Calculated properties

Compound & Symmetry & Case & Method & Remark & Result \\
\hline
SnSi2 & I-4m2 & -1% biaxial strain in the (001) plane & r2SCAN & - & calculated lowest direct bandgap 0.482 eV \\
tetragonal Ca$_3$LaFe$_4$C$_4$ & #107 & biaxially strained by -0.5% in the (100) plane & PBEsol & - & mean density of states in a window of roughly ±0.4 eV centred on E$_F$ 0.777 states/eV per atom; strain energy E$_s$ 0.475 meV/atom; average in-plane stress (σ$_{xx}$ + σ$_{yy}$)/2 (tensile > 0) -0.869 GPa \\
orthorhombic SnSi$_4$C$_5$ & #44 & - & PET-OMAD-S (machine-learned potential) & - & Hill-averaged shear modulus G$_H$ 142.6 GPa; Young's modulus (Voigt–Reuss–Hill average) 343.2 GPa; isotropic Poisson ratio (VRH) 0.204; Vickers hardness (empirical model) 21.53 GPa; longitudinal acoustic velocity (polycrystalline average) 9.464 km/s; transverse elastic wave velocity in the polycrystal 5.773 km/s \\
monoclinic Rb$_2$CaCd$_2$Te$_4$ & #12 & in the unit cell of Cs$_2$CaCd$_2$Te$_4$ & r2SCAN & - & lowest zone-center optical phonon frequency (negative if imaginary) 37.49 1/cm; direction-averaged optical dielectric constant 5.144; mean long-wavelength refractive index 2.268 \\
ordered In0.25Ga0.25Al0.5Sb & #115 & - & LDA & - & elastic constant C$_{33}$ 81.04 GPa; elastic constant C$_{44}$ 37.41 GPa; isotropic Poisson ratio (VRH) 0.267; Vickers hardness (empirical model) 4.499 GPa; longitudinal acoustic velocity (polycrystalline average) 4.280 km/s; transverse elastic wave velocity in the polycrystal 2.415 km/s \\
tetragonal CaZnCu & #129 & - & HSE06 & - & mean density of states in a window of roughly ±0.2 eV centred on E$_F$ 0.462 states/eV per atom \\
orthorhombic WMoRu$_5$Ir & #38 & - & PBEsol & - & lowest zone-center optical phonon frequency (negative if imaginary) 114.8 1/cm; total EPC strength λ 0.463; electronic mean free path at room temperature 5.838 nm \\
trigonal Mg$_4$SiGeO$_8$ & #156 & - & r2SCAN & - & heat of formation -2.75 eV per atom \\
rhombohedral CuScTe$_2$ & #160 & - & MACE-MPA-0 (machine-learned potential) & doubtful: the cell is unstable against strain in DFT & elastic constant C$_{11}$ 33.93 GPa; elastic constant C$_{12}$ 16.30 GPa; elastic constant C$_{13}$ -30.82 GPa; elastic constant C$_{33}$ -66.68 GPa; elastic constant C$_{44}$ 1.61 GPa \\
orthorhombic Sr$_3$CaS$_4$ & #65 & - & r2SCAN & - & heat of formation -2.47 eV per atom \\
Ag4O3 & I41/amd & - & r2SCAN+D3(BJ) & - & mean density of states in a window of roughly ±0.4 eV centred on E$_F$ 0.417 states/eV per atom \\
tetragonal Cu$_5$NiCo$_2$ & #139 & - & EAM (force field) & - & V/N 11.5 Å³ per atom \\
MgYAlPb2 & P3m1 & - & r2SCAN & - & V/N 27.2 Å³ per atom \\
tetragonal Cs$_2$SF$_4$Cl$_2$ & #87 & - & PBEsol & - & static dielectric constant ε$_0$ 11.8 \\
quaternary Heusler MnFeCoSi & - & - & vdW-DF-cx & - & heat of formation -0.42 eV per atom \\
Rb3VO4 & I-42m & - & PBEsol & - & calculated band-gap energy 3.32 eV \\